Simulation summary

Formula & Space group & Method & Remark & Result \\
\hline
Pb3HfZr2O9 & Cmmm & PBE & - & cell volume per atom 14.5 Å³/atom \\
CaHfFe4 & F-43m, #216 & rev-vdW-DF2 & doubtful: it includes the strain energy of another functional's geometry & enthalpy of formation -0.02 eV per atom \\